Computed values

## Y4GaN5 (R3m)
PET-MAD-S 1.6 (machine-learned potential) results
ΔHf: -1.39 eV/atom

## rock-salt scandium nitride (Fm-3m)
PBE results
ΔHf: -1.92 eV/atom
measured: formation enthalpy -75 kcal/mol (298 K)

## MgAl2CGe (P3m1), at 3 GPa
r2SCAN results
relative volume change: -3.140 %

## Zn10SSe8Te (Cm), (001) plane strained biaxially by -1%
PBE+D3(BJ) results
electron effective mass m*: 0.11 m_e